compound & space group & theory & calculated E$_g$ (direct) [eV] \\
\hline
Ba$_2$TiSnO$_6$ & #225 & CAM-B3LYP & 7.904 \\